{"formula": "BaVSe4", "sg": "P-1, triclinic", "xc": "r2SCAN", "theoretical band gap [eV]": 0.00}
{"formula": "Ba2Sr3(BO3)3Br", "sg": "C2221, orthorhombic", "xc": "DD-RSH-CAM with spin-orbit coupling", "theoretical band gap [eV]": 7.58}